Calculated properties

With r2SCAN+rVV10, we obtain for orthorhombic In3KPd2 (Cmcm) a net spin moment of 0.0 μB per atom.
Calculations on AgAlSiTe4 (I-4) with r2SCAN+rVV10 yield a net spin moment of 0.0 μB per atom.
With DFT-HSE06, we obtain for Zn3V2O8 (Cmce) a net spin moment of 0.0 μB per atom.
Calculations on CsTbS2 (P63/mmc) with DFT-r2SCAN (remark: 4f moments left out) yield a net spin moment of 0.0 μB per atom.
With revTPSS, we obtain for Fe5Al4Si (R-3m) a net spin moment of 0.2 μB per atom.
Calculations on tetragonal ordered Hg0.2Cd0.8Te (I-4) with r2SCANh yield a net spin moment of 0.0 μB per atom.
Calculations on monoclinic AsS2Sb2 (C2/m) with r2SCAN+rVV10 yield a net spin moment of 0.0 μB per atom.
Calculations on monoclinic In3S6Y (P21/m) with r2SCAN+rVV10 yield a net spin moment of 0.0 μB per atom.
With r2SCAN+rVV10, we obtain for orthorhombic As2K2Pd (Cmcm) a net spin moment of 0.0 μB per atom.
Calculations on triclinic B2Pd13 (P-1) with DFT-r2SCAN yield a net spin moment of 0.0 μB per atom.
Calculations on triclinic samarium orthoantimonate (P-1) with r2SCANh (remark: 4f moments left out) yield a net spin moment of 0.0 μB per atom.
With DFT-r2SCAN, we obtain for monoclinic CuNi6Zr2 (C2/m) a net spin moment of 0.0 μB per atom.
Calculations on hexagonal InPb3Zr5 (P63/mcm) with DFT-r2SCAN yield a net spin moment of 0.0 μB per atom.
With DFT-HSE06, we obtain for Ra4Zr3TiO12 (P4/mmm) a net spin moment of 0.0 μB per atom.
With DFT-r2SCAN, we obtain for Ho3Co2Ge4 (C2/m) (remark: 4f moments left out) a net spin moment of 0.0 μB per atom.
Calculations on orthorhombic AsSc4Te3 (Cmmm) with DFT-r2SCAN yield a net spin moment of 0.0 μB per atom.
Calculations on rhombohedral Co9Hf2Y (R-3m) with DFT-r2SCAN yield a net spin moment of 1.0 μB per atom.
Calculations on orthorhombic Ir2SiZr (Cmcm) with DFT-r2SCAN yield a net spin moment of 0.0 μB per atom.
With r2SCAN+rVV10, we obtain for tetragonal CaLa2Sb2 (P4/mbm) a net spin moment of 0.0 μB per atom.
With r2SCAN+rVV10, we obtain for rhombohedral AlBiCdTe (R3m) a net spin moment of 0.0 μB per atom.
Calculations on orthorhombic SiV2 (Pnma) with DFT-r2SCAN yield a net spin moment of 0.0 μB per atom.
Calculations on orthorhombic CoGeZr (Pnma) with DFT-r2SCAN yield a net spin moment of 0.0 μB per atom.
With DFT-r2SCAN, we obtain for tetragonal AlCTi3 (P4/mbm) a net spin moment of 0.0 μB per atom.
Calculations on tetragonal In2Mg4N (I41/amd) with DFT-r2SCAN yield a net spin moment of 0.0 μB per atom.
With DFT-r2SCAN, we obtain for tetragonal Ag8Cd (I4/mmm) a net spin moment of 0.0 μB per atom.
Calculations on Al4SiC4 (P63mc) with DFT-r2SCAN yield a net spin moment of 0.0 μB per atom.
Calculations on Pd3Te4 (P-3m1) with r2SCAN+rVV10 yield a net spin moment of 0.0 μB per atom.
With DFT-r2SCAN, we obtain for hexagonal CsDyS2 (P63/mmc) (remark: 4f moments left out) a net spin moment of 0.0 μB per atom.
With DFT-r2SCAN, we obtain for Lu3Co2Ge7 (Cmmm) a net spin moment of 0.0 μB per atom.
Calculations on monoclinic OsTaTi4 (C2/m) with DFT-r2SCAN (remark: the magnetic order is undecided) yield a net spin moment of 0.0 μB per atom.
With DFT-r2SCAN, we obtain for orthorhombic Ag5Pd (Cmmm) a net spin moment of 0.0 μB per atom.
Calculations on rhombohedral MgSb2Te4 (R-3m) with vdW-DF3-opt2 yield a net spin moment of 0.0 μB per atom.